When vacancy-compensated Bi-doped Pca2₁ Hf0.5Zr0.5O2, Bi on 12.5% of cation sites and vacancies on 3.12% of O sites (all stresses relaxed to zero, one SQS model Hf14Zr14Bi4O62, homogeneous (not domain-wall) switching with polar and spacer layers swapped) is calculated with r2SCAN+rVV10 (remark: this method missed its lab check; real films switch at far lower fields), the ideal coercive field from the steepest point of the switching energy profile, forward is 11.1 MV/cm and the intrinsic coercive field from the maximum slope of the switching path, backward is 2.5 MV/cm.
We ran DFT (LDA) on Lu-substituted wurtzite AlN (16.7% cation-site substitution) (zero stress, one Al40Lu8N48 SQS supercell, coherent switching path through the planar layered-hexagonal structure) (remark: the same calculation in r2SCAN+rVV10 missed its lab check; real films switch at far lower fields) and found that its ideal coercive field from the steepest point of the switching energy profile, forward is 21.3 MV/cm and its intrinsic coercive field from the maximum slope of the switching path, backward is 21.6 MV/cm.
When Y-substituted wurtzite Al0.75Sc0.25N (16.7% cation-site substitution) (+3% biaxially strained (0001) film, disorder represented by a single Al28Sc12Y8N48 SQS, concerted polarization flip through the flat-layered hexagonal structure) is calculated with r2SCAN+rVV10 (remark: this method missed its lab check; real films switch at far lower fields), the ideal coercive field from the steepest point of the switching energy profile, forward is 12.1 MV/cm and the intrinsic coercive field from the maximum slope of the switching path, backward is 12.6 MV/cm.
We ran r2SCAN+rVV10 on vacancy-compensated La-doped Pca2₁ Hf0.5Zr0.5O2, La on 6.25% of cation sites and vacancies on 1.56% of O sites ((001) thin film, in-plane biaxial strain +3%, one Hf15Zr15La2O63 quasirandom supercell, homogeneous ferroelectric switching along the Pbcm path in which O²⁻ penetrates the cation planes) (remark: this method missed its lab check; real films switch at far lower fields) and found that its ideal coercive field from the steepest point of the switching energy profile, forward is 15.5 MV/cm and its intrinsic coercive field from the maximum slope of the switching path, backward is 14.9 MV/cm.
We ran DFT (LDA) on Lu-substituted wurtzite AlN (8.33% cation-site substitution) (0% biaxially strained (0001) film, disorder represented by a single Al44Lu4N48 SQS, concerted polarization flip through the flat-layered hexagonal structure) (remark: the same calculation in r2SCAN+rVV10 missed its lab check; real films switch at far lower fields) and found that its ideal coercive field from the steepest point of the switching energy profile, forward is 33.9 MV/cm and its intrinsic coercive field from the maximum slope of the switching path, backward is 34.0 MV/cm.
We ran DFT (LDA) on polar orthorhombic (Pca21) Hf0.5Zr0.5O2 with Ce on 25% of the cation sites (σ = 0, Hf12Zr12Ce8O64 SQS (one configuration), homogeneous P reversal through Pbcm, O anions traversing the metal planes) (remark: the same calculation in r2SCAN+rVV10 missed its lab check; real films switch at far lower fields) and found that its ideal coercive field from the steepest point of the switching energy profile, forward is 13.8 MV/cm and its intrinsic coercive field from the maximum slope of the switching path, backward is 14.1 MV/cm.
We ran DFT-r2SCAN on polar orthorhombic (Pca21) HfO2 with Ce on 18.8% of the cation sites (fully relaxed, one Hf26Ce6O64 SQS, uniform switching through the tetragonal P4_2/nmc structure) (remark: the same calculation in r2SCAN+rVV10 missed its lab check; real films switch at far lower fields) and found that its ideal coercive field from the steepest point of the switching energy profile, forward is 10.7 MV/cm and its intrinsic coercive field from the maximum slope of the switching path, backward is 9.7 MV/cm.
We ran DFT (LDA) on polar orthorhombic (Pca21) HfO2 with Lu on 3.12% of the cation sites and Ta on 3.12% of the cation sites (stress-free, one quasi-random Hf30LuTaO64 cell, uniform polarization reversal with oxygen crossing the cation planes, through Pbcm) (remark: the same calculation in r2SCAN+rVV10 missed its lab check; real films switch at far lower fields) and found that its ideal coercive field from the steepest point of the switching energy profile, forward is 20.1 MV/cm and its intrinsic coercive field from the maximum slope of the switching path, backward is 21.4 MV/cm.
When polar orthorhombic (Pca21) Hf0.5Zr0.5O2 with Ge on 6.25% of the cation sites ((111) film at 0% biaxial strain, one quasi-random Hf15Zr15Ge2O64 cell, uniform polarization reversal with oxygen crossing the cation planes, through Pbcm) is calculated with DFT-PBEsol (remark: the same calculation in r2SCAN+rVV10 missed its lab check; real films switch at far lower fields), the ideal coercive field from the steepest point of the switching energy profile, forward is 17.4 MV/cm and the intrinsic coercive field from the maximum slope of the switching path, backward is 18.5 MV/cm.
We ran DFT (LDA) on polar orthorhombic (Pca21) Hf0.5Zr0.5O2 ((111) film at +2% biaxial strain, one quasi-random Hf16Zr16O64 cell, uniform polarization reversal with the polar and spacer layers swapping roles) (remark: the same calculation in r2SCAN+rVV10 missed its lab check; another path to the same state is lower; real films switch at far lower fields) and found that its ideal coercive field from the steepest point of the switching energy profile, forward is 18.4 MV/cm and its intrinsic coercive field from the maximum slope of the switching path, backward is 18.2 MV/cm.
We ran DFT-r2SCAN on polar o-ZrO2 co-doped on the cation sublattice with In (3.12%) and Nb (3.12%) (all stresses relaxed to zero, one SQS model Zr30InNbO64, homogeneous (not domain-wall) switching with polar and spacer layers swapped) (remark: the same calculation in r2SCAN+rVV10 missed its lab check; another path to the same state is lower; real films switch at far lower fields) and found that its ideal coercive field from the steepest point of the switching energy profile, forward is 11.7 MV/cm and its intrinsic coercive field from the maximum slope of the switching path, backward is 11.6 MV/cm.
We ran DFT-r2SCAN on In-substituted wurtzite AlN (16.7% of all cation sites) with substitution limited to every second c-plane cation layer (unstressed, Al40In8N48 simulation cell, collective (uniform) polarization switching through a layered hexagonal intermediate structure) (remark: the same calculation in r2SCAN+rVV10 missed its lab check; real films switch at far lower fields) and found that its ideal coercive field from the steepest point of the switching energy profile, forward is 39.5 MV/cm and its intrinsic coercive field from the maximum slope of the switching path, backward is 38.9 MV/cm.
When polar orthorhombic (Pca21) ZrO2 with Ge on 6.25% of the cation sites ((111) film at -2% biaxial strain, one quasi-random Zr30Ge2O64 cell, uniform polarization reversal with oxygen crossing the cation planes, through Pbcm) is calculated with DFT (LDA) (remark: the same calculation in r2SCAN+rVV10 missed its lab check; real films switch at far lower fields), the ideal coercive field from the steepest point of the switching energy profile, forward is 14.6 MV/cm and the intrinsic coercive field from the maximum slope of the switching path, backward is 14.3 MV/cm.
When vacancy-compensated Mg-doped Pca2₁ ZrO2, Mg on 3.12% of cation sites and vacancies on 1.56% of O sites (Zr31MgO63 SQS (one configuration), (001) film strained biaxially by -3%, collective polarization reversal, o-t-o path) is calculated with DFT (LDA) (remark: the same calculation in r2SCAN+rVV10 missed its lab check; real films switch at far lower fields), the ideal coercive field from the steepest point of the switching energy profile, forward is 11.3 MV/cm and the intrinsic coercive field from the maximum slope of the switching path, backward is 11.4 MV/cm.
When w-GaN with 33.3% Sc on the cation sublattice, ordered as complete columns parallel to c (unstressed, Ga32Sc16N48 simulation cell, collective (uniform) polarization switching through a layered hexagonal intermediate structure) is calculated with DFT-PBEsol (remark: the same calculation in r2SCAN+rVV10 missed its lab check; real films switch at far lower fields), the ideal coercive field from the steepest point of the switching energy profile, forward is 21.4 MV/cm and the intrinsic coercive field from the maximum slope of the switching path, backward is 21.4 MV/cm.
When vacancy-compensated Ca-doped Pca2₁ Hf0.5Zr0.5O2, Ca on 3.12% of cation sites and vacancies on 1.56% of O sites ((111) thin film, in-plane biaxial strain -2%, one Zr16Hf15CaO63 quasirandom supercell, homogeneous ferroelectric switching along the Pbcm path in which O²⁻ penetrates the cation planes) is calculated with DFT-PBEsol (remark: the same calculation in r2SCAN+rVV10 missed its lab check; real films switch at far lower fields), the ideal coercive field from the steepest point of the switching energy profile, forward is 16.7 MV/cm and the intrinsic coercive field from the maximum slope of the switching path, backward is 19.6 MV/cm.